Formula; System; Method; Remark; Result
Eu-doped polar orthorhombic Hf0.5Zr0.5O2 (Pca2₁) with Eu on 18.8% of cation sites and charge-compensating vacancies on 4.69% of O sites; stress-free, one quasi-random Hf13Zr13Eu6O61 cell, single domain, axis 1 the long one and 3 along the polarization as counted from fluorite; PBEsol; "not checked against measurements; the polar phase is strongly distorted; a more distorted form of the stress-free polar phase is lower"; "33 component of the piezoelectric stress tensor e -0.48 C/m²; 31 component of the piezoelectric stress tensor e 0.46 C/m²; 32 component of the piezoelectric stress tensor e -0.38 C/m²; 15 component of the piezoelectric stress tensor e 0.10 C/m²; 24 component of the piezoelectric stress tensor e 0.64 C/m²"
polar orthorhombic (Pca21) ZrO2 with Ce on 18.8% of the cation sites; stress-free, one quasi-random Zr26Ce6O64 cell, single domain, axis 1 the long one and 3 along the polarization as counted from fluorite; LDA; not checked against measurements; "33 component of the piezoelectric stress tensor e -1.30 C/m²; 31 component of the piezoelectric stress tensor e 0.36 C/m²; 32 component of the piezoelectric stress tensor e -1.00 C/m²; 15 component of the piezoelectric stress tensor e 0.05 C/m²; 24 component of the piezoelectric stress tensor e 0.89 C/m²"
wurtzite AlN doped with 8.33% Y on the cation sites; (0001) film at -2% biaxial strain, one quasi-random Al44Y4N48 cell, single domain; LDA; not checked against measurements; "33 component of the piezoelectric stress tensor e 1.45 C/m²; 31 component of the piezoelectric stress tensor e -0.81 C/m²; 15 component of the piezoelectric stress tensor e -0.55 C/m²; effective e31 of a clamped film -1.32 C/m²"
wurtzite GaN doped with 16.7% Gd on the cation sites; (0001) film at -2% biaxial strain, one quasi-random Ga40Gd8N48 cell, single domain; r2SCAN+rVV10; not checked against measurements; "33 component of the piezoelectric stress tensor e 0.76 C/m²; 31 component of the piezoelectric stress tensor e -0.66 C/m²; 15 component of the piezoelectric stress tensor e -0.50 C/m²; effective e31 of a clamped film -0.95 C/m²"
polar orthorhombic (Pca21) Hf0.5Zr0.5O2; (001) film at +1% biaxial strain, one quasi-random Hf16Zr16O64 cell, single domain, axis 1 the long one and 3 along the polarization as counted from fluorite; r²SCAN; not checked against measurements; "33 component of the piezoelectric stress tensor e -1.72 C/m²; 31 component of the piezoelectric stress tensor e -2.53 C/m²; 32 component of the piezoelectric stress tensor e -1.80 C/m²; 15 component of the piezoelectric stress tensor e -0.45 C/m²; 24 component of the piezoelectric stress tensor e 0.60 C/m²"
HfO2 in space group Pca2₁ (No. 29); (001) film at +1% biaxial strain, single domain, axis 1 the long one and 3 along the polarization as counted from fluorite; r2SCAN+rVV10; not checked against measurements; "33 component of the piezoelectric stress tensor e -1.69 C/m²; 31 component of the piezoelectric stress tensor e -2.08 C/m²; 32 component of the piezoelectric stress tensor e -1.54 C/m²; 15 component of the piezoelectric stress tensor e -0.37 C/m²; 24 component of the piezoelectric stress tensor e 0.56 C/m²"
wurtzite ZnO with Mg on 4.17% of the cation sites; stress-free, one quasi-random Zn46Mg2O48 cell, single domain; r²SCAN; not checked against measurements; "33 component of the piezoelectric stress tensor e 1.27 C/m²; 31 component of the piezoelectric stress tensor e -0.64 C/m²; 15 component of the piezoelectric stress tensor e -0.49 C/m²; effective e31 of a clamped film -1.29 C/m²"
Cr-doped polar orthorhombic ZrO2 (Pca2₁) with Cr on 12.5% of cation sites and charge-compensating vacancies on 3.12% of O sites; stress-free, one quasi-random Zr28Cr4O62 cell, single domain, axis 1 the long one and 3 along the polarization as counted from fluorite; PBEsol; not checked against measurements; "33 component of the piezoelectric stress tensor e -1.06 C/m²; 31 component of the piezoelectric stress tensor e -0.79 C/m²; 32 component of the piezoelectric stress tensor e -1.31 C/m²; 15 component of the piezoelectric stress tensor e -0.07 C/m²; 24 component of the piezoelectric stress tensor e 0.70 C/m²"
polar orthorhombic (Pca21) HfO2 with Si on 6.25% of the cation sites and uncompensated vacancies on 1.56% of the O sites; stress-free, one quasi-random Hf30Si2O63 cell, single domain, axis 1 the long one and 3 along the polarization as counted from fluorite; r2SCAN+rVV10; not checked against measurements; "33 component of the piezoelectric stress tensor e -1.73 C/m²; 31 component of the piezoelectric stress tensor e -1.87 C/m²; 32 component of the piezoelectric stress tensor e -1.27 C/m²; 15 component of the piezoelectric stress tensor e -0.42 C/m²; 24 component of the piezoelectric stress tensor e 0.84 C/m²"
polar orthorhombic (Pca21) HfO2 with Y on 12.5% of the cation sites and compensating vacancies on 3.12% of the O sites, with the dopants clustered on neighbouring sites; stress-free, Hf28Y4O62 cell, single domain, axis 1 the long one and 3 along the polarization as counted from fluorite; LDA; "not checked against measurements; functionals disagree widely"; 33 component of the piezoelectric stress tensor e -0.30 C/m²
B and La co-doped wurtzite AlN (12.5% and 12.5% of cation sites, respectively); stress-free, one quasi-random Al36B6La6N48 cell, single domain; LDA; not checked against measurements; "33 component of the piezoelectric stress tensor e 1.80 C/m²; 31 component of the piezoelectric stress tensor e 0.01 C/m²; 15 component of the piezoelectric stress tensor e -0.78 C/m²; effective e31 of a clamped film -0.70 C/m²"
wurtzite ZnO with Ca on 25% of the cation sites; (0001) film at +1% biaxial strain, one quasi-random Zn36Ca12O48 cell, single domain; r2SCAN+rVV10; not checked against measurements; "33 component of the piezoelectric stress tensor e 1.88 C/m²; 31 component of the piezoelectric stress tensor e -0.59 C/m²; 15 component of the piezoelectric stress tensor e -0.39 C/m²; effective e31 of a clamped film -2.00 C/m²"
Sr and Hf co-doped wurtzite AlN (25% and 25% of cation sites, respectively); stress-free, one quasi-random Al24Sr12Hf12N48 cell, single domain; LDA; not checked against measurements; "33 component of the piezoelectric stress tensor e 1.82 C/m²; 31 component of the piezoelectric stress tensor e -0.46 C/m²; 15 component of the piezoelectric stress tensor e -0.36 C/m²; effective e31 of a clamped film -1.85 C/m²"
wurtzite ZnO with 2.08% uncompensated vacancies on the oxygen sublattice; stress-free, Zn48O47 cell, single domain; PBEsol; not checked against measurements; "33 component of the piezoelectric stress tensor e 1.18 C/m²; 31 component of the piezoelectric stress tensor e -0.61 C/m²; 15 component of the piezoelectric stress tensor e -0.46 C/m²; effective e31 of a clamped film -1.19 C/m²"
Be-doped polar orthorhombic Hf0.5Zr0.5O2 (Pca2₁) with Be on 3.12% of cation sites and charge-compensating vacancies on 1.56% of O sites; (111) film at +2% biaxial strain, one quasi-random Zr16Hf15BeO63 cell, single domain, axis 1 the long one and 3 along the polarization as counted from fluorite; r²SCAN; not checked against measurements; "33 component of the piezoelectric stress tensor e -1.10 C/m²; 31 component of the piezoelectric stress tensor e -2.19 C/m²; 32 component of the piezoelectric stress tensor e -1.69 C/m²; 15 component of the piezoelectric stress tensor e -0.18 C/m²; 24 component of the piezoelectric stress tensor e 0.88 C/m²"
wurtzite Al0.75Sc0.25N doped with 25% Ga on the cation sites; stress-free, one quasi-random Al24Sc12Ga12N48 cell, single domain; HSE06; not checked against measurements; "33 component of the piezoelectric stress tensor e 1.91 C/m²; 31 component of the piezoelectric stress tensor e -0.64 C/m²; 15 component of the piezoelectric stress tensor e -0.27 C/m²; effective e31 of a clamped film -1.54 C/m²"